dielectric-dependent range-separated hybrid r²SCAN run on substitutional Al on the Sn site in a freestanding puckered SnS monolayer (remark: such values missed their lab check) finished: transition level above valence band (+1/0) = 1.81 eV, transition level below conduction band (+1/0) = 1.27 eV, transition level relative to the vacuum level (+1/0) = -3.86 eV, transition level above valence band (0/-1) = 2.11 eV, transition level below conduction band (0/-1) = 0.97 eV, transition level relative to the vacuum level (0/-1) = -3.56 eV
DD-r²SCAN run on zinc-blende GaP (F-43m), Hg on Ga's site, in its lowest form at each charge (remark: not checked against measurements) finished: transition level above valence band (0/-1) = 0.20 eV, pressure coefficient of the transition level's height above the valence band (0/-1) = -1 meV/GPa, pressure coefficient of the transition level's depth below the conduction band (0/-1) = -17 meV/GPa
DFT-HSE06 run on β-Ga2O3 (C2/m, no. 12), Sr_Ga center, 6-fold O-coordinated Ga site, mean distance 2.00 Å, total magnetic moment 1 μB for q = +2 and 2 μB for q = +1 (remark: the same atoms are lower as another defect; the spin is unsure; may be a broken-symmetry spin state) finished: transition level above valence band (+2/+1) = 0.38 eV, transition level below conduction band (+2/+1) = 3.83 eV
DD-r²SCAN run on zircon-type ZrSiO4, Vac_Zr center, total spin moment of 0 μB in the 0 charge state and 1 μB in the -1 charge state, with a metastable structure in the -1 charge state (remark: one charge is never the lowest (negative U)) finished: transition level above valence band (0/-1) = 2.59 eV, transition level below conduction band (0/-1) = 5.09 eV
DD-RSH-CAM run on orthorhombic YF3 (Pnma), interstitial C (remark: a lower state may be missing; the host's gap may be too wide; this method missed its lab check) finished: transition level above valence band (+4/+2) = 5.77 eV, transition level below conduction band (+4/+2) = 7.75 eV
r²SCAN with HSE06 band edges run on α-AlF3 (R-3c), Se on F's site (remark: an unsure finite-size correction; the host's gap may be too narrow; this method missed its lab check) finished: transition level above valence band (+3/+1) = 3.10 eV, transition level below conduction band (+3/+1) = 7.42 eV
HISS run on monoclinic ZrO2 (P21/c), Pd on Zr's site, net spin 2 μB at charge +2 and 1 μB at charge +1, in a metastable form at charge +2 (remark: the same atoms are lower as another defect; the host itself traps this carrier about as well; this method missed its lab check) finished: transition level above valence band (+2/+1) = 0.75 eV, transition level below conduction band (+2/+1) = 5.39 eV
HISS run on ordered Hf0.5Zr0.5O2 (Pc, no. 7), (Al_Zr–H_i) defect complex, total spin moment of 1 μB in the -1 charge state and 0 μB in the -2 charge state, with a metastable structure in the -1 charge state (remark: one charge is never the lowest (negative U); this method missed its lab check) finished: transition level above valence band (-1/-2) = 3.06 eV, transition level below conduction band (-1/-2) = 3.43 eV
PBEsol on r²SCAN geometries run on interstitial Ru in amorphous TiSi2O6, mean of per-cell minimum-energy sites (remark: not checked against measurements; a learned potential made the glass; this method may prefer other sites; inside a band) finished: transition level above valence band (0/-1) = 3.46 eV
DD-RSH-CAM run on cubic ordered In0.25Al0.75P (P-43m, no. 215), C_i center, ordered alloy (remark: a lower state may be missing; this method missed its lab check) finished: transition level above valence band (+1/0) = 1.47 eV, transition level below conduction band (+1/0) = 1.07 eV, transition level above valence band (0/-1) = 1.83 eV, transition level below conduction band (0/-1) = 0.72 eV
DFT-HSE06 run on InAlP2 (P-4m2), interstitial Mo (remark: a lower state may be missing; less sure for a partly filled d or f shell; a charge may not be stable; this method missed its lab check) finished: transition level above valence band (+3/+2) = 0.06 eV, transition level below conduction band (+3/+2) = 2.21 eV
DFT-HSE06 run on monoclinic HfO2 (P21/c), C on O's site next to Sn on Hf's site, on the O site with 4 Hf neighbours at a mean 2.20 Å, net spin 2 μB at charge 0 and 1 μB at charge -1, in a metastable form at charge 0 (remark: one charge is never the lowest (negative U)) finished: transition level above valence band (0/-1) = 2.62 eV, transition level below conduction band (0/-1) = 3.10 eV
DD-RSH-CAM run on monoclinic ordered Ga0.125Al0.875N (Cm, no. 8), Mn_Ga center, ordered alloy (remark: less sure for a partly filled d or f shell; a charge may not be stable; this method missed its lab check) finished: transition level above valence band (+3/+2) = 0.05 eV, transition level below conduction band (+3/+2) = 5.94 eV
DD-r²SCAN run on rutile SnO2, (Sb_Sn–Zn_Sn) defect complex, most stable configuration of each charge state (remark: not checked against measurements) finished: transition level above valence band (0/-1) = 1.61 eV, pressure coefficient of the transition level's height above the valence band (0/-1) = -3 meV/GPa, pressure coefficient of the transition level's depth below the conduction band (0/-1) = 57 meV/GPa
DD-r²SCAN run on α-Al2O3 (R-3c), La on Al's site next to a vacancy of O, net spin 0 μB at charge +2 and 1 μB at charge +1, in a metastable form at charge +2 finished: transition level above valence band (+2/+1) = 4.88 eV, transition level below conduction band (+2/+1) = 5.27 eV
DFT-r2SCAN run on zinc-blende InP (F-43m), Sb on In's site, net spin 1 μB at charge +1 and 0 μB at charge 0 (remark: this method missed its lab check) finished: transition level above valence band (+1/0) = 0.89 eV, transition level below conduction band (+1/0) = 0.14 eV
DFT-HSE06 run on ZnTe (F-43m), Bi on Zn's site (remark: spin-orbit coupling matters here, and is left out) finished: transition level above valence band (+1/0) = 1.51 eV, transition level below conduction band (+1/0) = 0.81 eV, transition level above valence band (0/-1) = 1.85 eV, transition level below conduction band (0/-1) = 0.47 eV
DD-r²SCAN run on diamond cubic Si (Fd-3m), Ga on Si's site next to interstitial Ni, in its lowest form at each charge finished: transition level above valence band (0/-1) = 0.56 eV, pressure coefficient of the transition level's height above the valence band (0/-1) = -18 meV/GPa, pressure coefficient of the transition level's depth below the conduction band (0/-1) = 1 meV/GPa
r²SCAN with HSE06 band edges run on zinc-blende ZnS, Sn_S center (remark: the host's gap may be too narrow) finished: transition level above valence band (-1/-2) = 3.05 eV, transition level below conduction band (-1/-2) = 0.33 eV
DD-r²SCAN run on 4H-SiC, (N_C–Vac_Si) defect complex, on a hexagonal C lattice site and a quasi-cubic Si lattice site, total spin moment 1 μB in the 0 charge state and 2 μB in the -1 charge state (remark: may be a broken-symmetry spin state) finished: transition level above valence band (0/-1) = 1.66 eV, transition level below conduction band (0/-1) = 1.84 eV
HISS run on 2H-AlN, (Si_Al–Vac_Al) defect complex, net magnetization 2 μB (q = 0), 1 μB (q = -1) (remark: this method missed its lab check) finished: transition level above valence band (0/-1) = 2.51 eV, transition level below conduction band (0/-1) = 4.11 eV
r²SCAN with HSE06 band edges run on monoclinic Al7BN8 (Cm, no. 8), Au_Al center, ordered alloy, Wyckoff position 4b, coordinated by 4 N at an average distance of 1.90 Å (remark: spin-orbit coupling matters here, and is left out; less sure for a partly filled d or f shell; a charge may not be stable; the host's gap may be too narrow) finished: transition level above valence band (0/-1) = 2.41 eV, transition level below conduction band (0/-1) = 2.68 eV, transition level above valence band (-1/-2) = 2.57 eV, transition level below conduction band (-1/-2) = 2.51 eV
HISS run on cubic Y2O3, O_i center, total spin moment of 0 μB in the 0 charge state and 1 μB in the -1 charge state, with a metastable structure in the 0 charge state (remark: one charge is never the lowest (negative U); this method missed its lab check) finished: transition level above valence band (0/-1) = 2.92 eV, transition level below conduction band (0/-1) = 3.50 eV
HISS run on bixbyite In2O3 (Ia-3), F on O's site next to a vacancy of In, on the In site with 6 O neighbours at a mean 2.19 Å, net spin 1 μB at charge -1 and 0 μB at charge -2 (remark: one charge is never the lowest (negative U); this method missed its lab check) finished: transition level above valence band (-1/-2) = 2.17 eV, transition level below conduction band (-1/-2) = 1.37 eV
DFT-r2SCAN run on interstitial W in a-SiN:H with 20 at.% H, mean of per-cell minimum-energy sites (remark: not checked against measurements; the glass is a bond-switching model) finished: transition level above valence band (+2/+1) = 0.63 eV, transition level above valence band (+1/0) = 1.58 eV
HSE06 on r²SCAN geometries run on interstitial W in amorphous SiO2, mean of per-cell minimum-energy sites (remark: not checked against measurements; a learned potential made the glass) finished: transition level above valence band (+3/+2) = 1.68 eV, transition level above valence band (+2/+1) = 2.87 eV, transition level above valence band (+1/0) = 4.07 eV
DFT-r2SCAN run on interstitial Sn solute atom in hydrogenated amorphous silicon carbonitride SiCN:H (21% H), mean of per-cell minimum-energy sites (remark: not checked against measurements; the glass is a bond-switching model; the guest binds to a flaw of the glass in some cells; charge or spin leaves the guest in some cells; a charge between them is left out, as it didn't stay on the guest; inside a band) finished: transition level above valence band (+4/+2) = -0.17 eV
r²SCAN+rVV10 with HSE06 band edges + a hydrogenic model with r²SCAN's band mass run on 1T-HfS2 (P-3m1, no. 164), I_S center (remark: this method missed its lab check) finished: transition level above valence band (+1/0) = 1.83 eV, transition level below conduction band (+1/0) = 0.02 eV
DFT-HSE06 run on antimonselite (Sb2Se3), Sc_Sb center, substitutional on Wyckoff letter c (multiplicity 4), selenium coordination number 5, mean neighbour distance 2.84 Å (remark: less sure for a partly filled d or f shell; a charge may not be stable) finished: transition level above valence band (+2/0) = 0.28 eV, transition level below conduction band (+2/0) = 1.17 eV
G0W0@r²SCAN + r²SCAN relaxation energies run on cubic ordered Ga0.875Al0.125As (F-43m, no. 216), W_Al center, ordered alloy (remark: spin-orbit coupling matters here, and is left out; less sure for a partly filled d or f shell; not converged with the cell's size; not checked against measurements) finished: transition level above valence band (0/-1) = 1.43 eV
r²SCAN with HSE06 band edges run on YAG (Y3Al5O12) (Ia-3d), Sc on Y's site (remark: less sure for a partly filled d or f shell; the carriers may be the host's own; a charge may not be stable; the host's gap may be too narrow) finished: transition level above valence band (0/-1) = 5.95 eV, transition level below conduction band (0/-1) = 0.31 eV
DFT-HSE06 run on ferroelectric LiNbO3 (R3c), Sr on Li's site (remark: the host's gap is unsure; this method missed its lab check) finished: transition level above valence band (+1/0) = 4.57 eV, transition level below conduction band (+1/0) = 0.56 eV